| crystal | space group | system | method | remark | base-10 logarithm of the number of vacancies per host atom needed to bind half of the hydrogen atoms at 100 °C | base-10 logarithm of the number of vacancies per host atom needed to bind half of the hydrogen atoms at 400 °C | base-10 logarithm of the number of vacancies per host atom needed to bind half of the hydrogen atoms at 800 °C |
|---|---|---|---|---|---|---|---|
| MoN (molybdenum nitride) | Pnma, #62 | H bound to the Mo vacancy | PBEsol on rescaled r2SCAN geometries | not checked against measurements | -20.1 | -11.4 | -7.3 |
| MoP | P-6m2 | H trapped at a vacancy of Mo | r²SCAN | not checked against measurements | -7.7 | -4.6 | -3.2 |
| ZrSi2 (zirconium silicide) | Cmcm, #63 | H bound to the Si vacancy, the lowest of the inequivalent Si sites | r²SCAN | not checked against measurements | -13.8 | -7.8 | -5.1 |
| TaN (tantalum nitride) | P-62m, #189 | H bound to the N vacancy | r²SCAN | not checked against measurements | -11.4 | -6.7 | -4.6 |
| V2AlC (vanadium aluminum carbide) | P63/mmc, #194 | H bound to the V vacancy | RPBE on rescaled r2SCAN geometries | not checked against measurements | -9.3 | -5.4 | -3.6 |
| NbC (niobium carbide) | Fm-3m, #225 | H bound to the Nb vacancy | r²SCAN | not checked against measurements | -25.9 | -14.6 | -9.4 |
| Ti2CN | I41/amd | H trapped at a vacancy of N | RPBE on rescaled r2SCAN geometries | not checked against measurements | -29.0 | -16.1 | -10.2 |
| Mo3Al | Pm-3n | H trapped at a vacancy of Al | r²SCAN | not checked against measurements | -13.8 | -7.9 | -5.2 |
| RuTi intermetallic | Pm-3m, #221 | H bound to the Ti vacancy | RPBE on rescaled r2SCAN geometries | not checked against measurements; it has a very soft mode at the vacancy, so its vibrations are rough | -12.4 | -7.2 | -4.8 |
| Ta2C | P-3m1 | H trapped at a vacancy of C | r2SCAN+rVV10 on rescaled r2SCAN geometries | not checked against measurements | -8.2 | -4.7 | -3.2 |
| Al3Sc intermetallic | Pm-3m, #221 | H bound to the Sc vacancy | RPBE on rescaled r2SCAN geometries | not checked against measurements | -3.0 | -2.0 | -1.5 |
| Ni2Si (nickel silicide) | Pnma, #62 | H bound to the Si vacancy | RPBE on rescaled r2SCAN geometries | not checked against measurements | -14.5 | -8.2 | -5.2 |
| Mo3Si (molybdenum silicide) | Pm-3n, #223 | H bound to the Si vacancy | r2SCAN+rVV10 on rescaled r2SCAN geometries | not checked against measurements | -21.2 | -12.1 | -7.8 |
| TiAl intermetallic | P4/mmm, #123 | H bound to the Al vacancy | r2SCAN+rVV10 on rescaled r2SCAN geometries | not checked against measurements; run without spin, though r2SCAN would give the crystal moments | -9.7 | -5.6 | -3.7 |
| Os | P63/mmc, #194 | H at a vacancy trap site | r2SCAN+rVV10 on rescaled r2SCAN geometries | not checked against measurements | -13.2 | -7.5 | -4.8 |
| NiAl intermetallic | Pm-3m, #221 | H bound to the Al vacancy | r2SCAN+rVV10 on rescaled r2SCAN geometries | not checked against measurements; the lone vacancy reconstructs, with one Ni atom moved from its own site to a site of Al | -9.6 | -5.4 | -3.4 |